crystal; space group; functional; volume [Å³/atom]
Pt9CdIn2; P-3m1; r²SCAN; 16
AgAu6; No. 123; r²SCAN+rVV10; 18